DFT results

DFT-PBEsol predicts that a (001)-oriented Y2Al3As2 surface (space group C2/m, monoclinic) (film 7.0 angstroms in thickness) has a calculated band gap of 0.00 eV.

DFT-PBE gives a neutral Sb monovacancy (V_Sb) in a sheet of CdSbSe3 (30-atom supercell, elemental reference states) (remark: doubtful: it includes the strain energy of another functional's geometry) an energy of formation of 1.55 eV.

DFT-PBEsol gives As substituting for Ge (As_Ge) (site 3 of 3) in Sn2Ge3Si3 (space group P3m1, trigonal) (1 out of 12) a ΔE_sub of -0.06 eV.

PET-MAD-S 1.6 (machine-learned potential) gives a (110)-oriented gamma-CuTi-type ZrAg surface (film 7.3 angstroms in thickness) a surface energy σ of 1.70 J/m2.

MACE-MPA-0 (machine-learned potential) predicts that a (11-20)-oriented layered LiTiO2 surface (film 7.2 angstroms in thickness) has a surface energy σ of 1.20 J/m2.

DFT-PBE gives C substituting for B (C_B) in Zr2FeB2 (space group P4/mbm, tetragonal) (12.5% C doping) a density of electronic states g(E) within roughly 0.4 eV on either side of the Fermi level of 0.444 states/eV per atom, a spin polarization near the Fermi level of 15.86 %, a total spin moment per cell of 1.197 Bohr magnetons and a largest local spin magnetic moment μ_spin of 0.514 Bohr magnetons.

DFT (r2SCAN) predicts that a (11-20)-oriented Si2CGe surface (space group P3m1, trigonal) (film 8.6 angstroms in thickness) has a surface energy σ of 0.32 J/m2.

DFT-PBEsol gives TiBiFe2O6 (space group R3, rhombohedral) (remark: not the ground state) a cell length a of 5.291 angstrom and a c of 14.19 angstrom.

GFN1-xTB (tight binding) gives epsilon-titanium monoxide a density of electronic states g(E) within roughly 0.4 eV on either side of the Fermi level of 1.155 states/eV per atom.

DFT-PBEsol gives the (100) surface of AgCu2Sn (space group Pmn21) (8.9 Å film) an electron work function of 4.59 eV.

DFT-PBEsol gives the (11-20) surface of Si3C2Ge (space group P3m1) (4.9 Å film) a surface energy σ of 1.11 J/m2.

DFT-PBEsol predicts that a neutral Si monovacancy (V_Si) in zincblende SiGe (space group F-43m, cubic) (32-atom host supercell, Ge-rich regime) has an energy of formation of 2.86 eV.